First-principles data

1. GaN(0001)-(2×2):H with N adatoms, reaction H* → H(g) (desorption of a radical) at a surface N adatom, 1.05 nm² simulation cell: r2SCAN+rVV10 length of the N-H bond before it breaks 1.02 Å